BaCd3O4 (Cmmm) by PBEsol+SOC → DOS within ~0.4 eV of EF 0.136 states/eV per atom
NiCu₂ (P-3m1) by HSE06 → DOS within ~0.4 eV of EF 0.389 states/eV per atom
Mg₄ZnCd₃Ga₄ (P-43m) by PBEsol → DOS within ~0.4 eV of EF 0.350 states/eV per atom
Sr₃CaPt₄Ga₂ (C2) by PBEsol → DOS within ~0.4 eV of EF 0.452 states/eV per atom, Voigt–Reuss–Hill shear modulus 34.52 GPa, Young's modulus (Voigt–Reuss–Hill average) 90.07 GPa, Γ-point frequency of the computational cell's topmost phonon branch 215.6 cm^-1, energy relative to the composition-weighted average of Ca₂Pt₂Ga and Sr₂Pt₂Ga in their Immm forms 6.713 meV/atom, isotropic Poisson ratio (VRH) 0.305
Ga₃Al₃N₄As₂ (P3m1) by MS2 → DOS within ~0.4 eV of EF 0.119 states/eV per atom
RuTi (R-3m) by PBEsol → DOS within ~0.4 eV of EF 0.290 states/eV per atom, Voigt–Reuss–Hill shear modulus 115.4 GPa, Young's modulus (Voigt–Reuss–Hill average) 297.5 GPa, elastic tensor component C11 379.6 GPa, elastic tensor component C12 150.4 GPa, elastic tensor component C13 173.2 GPa
Fe2AlSi (P4/mmm) by OFR2 → DOS within ~0.4 eV of EF 0.841 states/eV per atom
1T-titanium diselenide by r2SCAN → DOS within ~0.4 eV of EF 0.307 states/eV per atom
SrAu₂ZnAl₂ (C2/m) by r2SCAN → DOS within ~0.4 eV of EF 0.297 states/eV per atom, Γ-point frequency of the computational cell's topmost phonon branch 306.7 cm^-1
SnSi3CGe3 (Pm) by HSE06 → DOS within ~0.4 eV of EF 0.080 states/eV per atom
Ti₄Mo₄C₃N (I4mm) by BEEF-vdW → DOS within ~0.4 eV of EF 0.397 states/eV per atom
Ti₆HfSiC₄ (P-6m2) by LDA → DOS within ~0.4 eV of EF 0.445 states/eV per atom